Computed values

1. monoclinic Li17EuTa18O35N (space group Cm): r²SCAN (remark: the magnetic order is undecided) magnetization M 0.10 μB/atom
2. cubic PtZn3 (space group Pm-3m): r²SCAN magnetization M 0.00 μB/atom
3. monoclinic Ag12V12BrF71 (space group Pm): r²SCAN magnetization M 0.00 μB/atom
4. tetragonal Zr2SiAs3 (space group P-4m2): r²SCAN magnetization M 0.00 μB/atom
5. trigonal YbBe11Se12 (space group P-31m): HSE06 magnetization M 0.00 μB/atom
6. rhombohedral Ca8PoS7 (space group R-3m): r²SCAN magnetization M 0.00 μB/atom
7. fcc Ca (space group Fm-3m): r²SCAN magnetization M 0.00 μB/atom
8. Heusler Pd2ZrAl (space group Fm-3m): r²SCAN magnetization M 0.00 μB/atom